Simulation summary

r2SCAN+U+rVV10 run on (241)-oriented monoclinic Gd2MoO6 surface in C2/c finished: surface formation energy = 1.20 J m-2
r²SCAN run on (001)-oriented orthorhombic HfGe surface in Pnma finished: vacuum work function = 4.07 eV
an optimally tuned hybrid with spin-orbit coupling run on garnet-type La3Lu2Ga3O12 finished: theoretical electronic band gap = 5.57 eV
HSE06 run on Cd4SeS3 in Pmn21 finished: theoretical direct gap Eg^dir = 2.04 eV, theoretical band-gap energy (incl. SOC) = 1.99 eV
r²SCAN run on (110)-oriented orthorhombic CsHg2Bi surface in Pnma finished: vacuum work function = 3.02 eV
r²SCAN run on monoclinic Tl2CuNbS4 in C2/c, neutral sulfur vacancy defect finished: M_tot(with vacancy) − M_tot(pristine) = 0.00 Bohr magnetons
r2SCAN+rVV10 run on monoclinic Sb(BF4)F4 in P21/c finished: E_f = -2.64 eV per atom
HSE06 run on triclinic BiRuO5 in P1 finished: theoretical direct gap Eg^dir = 1.26 eV
r2SCAN+U run on monoclinic CoCr4Sn3(PO4)8 in Cm finished: mean atomic volume = 11.7 A^3/atom
r²SCAN run on (21-1)-oriented monoclinic Zr2Ti3Ge4 surface in P21/c finished: surface formation energy = 1.98 J m-2
r²SCAN run on (1-10)-oriented triclinic La17Sc6MoO36 surface in P1 (remark: may be polar) finished: surface formation energy = 1.04 J m-2
HSE06 run on trigonal Ca4Bi2O9 in P-3c1 finished: E_f = -2.05 eV per atom